crystal; system; method; remark; result
a-Ga2O3; "Ga atom (bonded to 4 O; 3.90 Å from the defect) at an O vacancy holding two H (charge +2; as one H on metal and a hydroxyl; the missing O was bonded to 3 Ga; nearest metals Ga at 1.8 Å, Ga at 1.9 Å, Ga at 2.3 Å, Ga at 3.0 Å and Ga at 3.7 Å)"; LAK on r²SCAN geometries; "such values missed their lab check; a learned potential made the glass"; quadrupole coupling C_Q of ⁷¹Ga 19.7 MHz
indium gallium oxide (amorphous, 1 In per 5 Ga); Ga atom (bonded to 5 O at 1.90 to 2.03 Å) (the lower in coupling of 2 such), pristine, quenched model 3; HSE06 on r²SCAN geometries; "such values missed their lab check; a learned potential made the glass"; quadrupole coupling C_Q of ⁷¹Ga -18.1 MHz
gallium zinc oxide (amorphous, 5 Ga per 1 Zn); "Ga atom (bonded to 5 O; 3.73 Å from the defect) at interstitial H (charge +1; as a hydroxyl; nearest metals Ga at 2.5 Å, Ga at 2.5 Å, Ga at 2.8 Å, Zn at 3.1 Å and Zn at 3.3 Å)"; r²SCAN; "such values missed their lab check; a learned potential made the glass; the sign means little, as η is near 1"; "quadrupole coupling C_Q of ⁷¹Ga -22.9 MHz; field-gradient asymmetry η 0.95"
gallium zinc oxide (amorphous, 2 Ga per 1 Zn); "Ga atom (bonded to 5 O; 3.67 Å from the defect) at an O vacancy holding one H (charge -1; as H on metal; the missing O was bonded to 3 Ga; nearest metals Ga at 1.5 Å, Ga at 1.7 Å, Ga at 2.1 Å, Zn at 3.6 Å and Ga at 3.6 Å)"; r²SCAN; "such values missed their lab check; a learned potential made the glass; metals trap two of the electrons"; "quadrupole coupling C_Q of ⁷¹Ga -19.6 MHz; field-gradient asymmetry η 0.33"
indium gallium oxide (amorphous, 1 In per 2 Ga); "Ga atom (bonded to 4 O; 3.25 Å from the defect) at an O vacancy (charge +2; the missing O was bonded to 1 In and 2 Ga; nearest metals Ga at 2.0 Å, Ga at 2.1 Å, In at 2.2 Å, Ga at 3.3 Å and Ga at 3.5 Å)"; LAK on r²SCAN geometries; "such values missed their lab check; a learned potential made the glass"; quadrupole coupling C_Q of ⁷¹Ga 15.8 MHz
a-InGaZnO (In:Ga:Zn = 1:4:1); "Ga atom (bonded to 4 O; 3.95 Å from the defect) at an O vacancy (charge +2; the missing O was bonded to 2 Ga and 1 Zn; nearest metals Ga at 2.3 Å, Zn at 2.4 Å, Ga at 2.6 Å, Ga at 3.5 Å and Ga at 3.6 Å)"; HSE06 on r²SCAN geometries; "such values missed their lab check; a learned potential made the glass"; quadrupole coupling C_Q of ⁷¹Ga -22.0 MHz
a-InGaZnO (In:Ga:Zn = 2:3:1); "Ga atom (bonded to 4 O; 2.55 Å from the defect) at interstitial H (charge -1; as a hydroxyl; nearest metals Zn at 2.3 Å, Zn at 2.4 Å, Ga at 2.5 Å, Ga at 2.6 Å and Zn at 2.7 Å)"; LAK on r²SCAN geometries; "such values missed their lab check; a learned potential made the glass; metals trap two of the electrons, and in HSE06 such forms are almost never as stable as charge +1; the sign means little, as η is near 1"; quadrupole coupling C_Q of ⁷¹Ga 21.7 MHz